orthorhombic ScTeBr (Pmmn) / rev-vdW-DF2 / net moment 0.00 μB/atom
rhombohedral Na3TlF6 (R3) / r2SCAN+rVV10 / net moment 0.00 μB/atom